Computed values

| formula | symmetry | functional | remark | magnetization M [Bohr magnetons per atom] |
|---|---|---|---|---|
| Ti5As2 | Pnma, no. 62 | r2SCAN+rVV10 | the magnetic order is undecided | 0.0 |
| ruthenium trioxide | P21212, no. 18 | r2SCAN+rVV10 | - | 0.0 |
| Zr2SiN4 | Pbam, no. 55 | r2SCAN | - | 0.0 |
| CdI2-type nickel dioxide | - | r2SCAN+U+rVV10 | - | 0.0 |